First-principles data

Formula & Symmetry & Theory & Electron effective mass [m_e] \\
\hline
ordered MgSe$_{0.5}$Te$_{0.5}$ & P4/mmm, no. 123 & r²SCAN & 0.26 \\